| Compound | Space group | Method | Remark | Highest optical phonon frequency at Γ [cm^-1] |
|---|---|---|---|---|
| tetragonal Ni2AuCd | P4/mmm | HSE06 | without LO-TO splitting | 217 |
| SnGe3C2 | P3m1 | r2SCAN | without LO-TO splitting | 658 |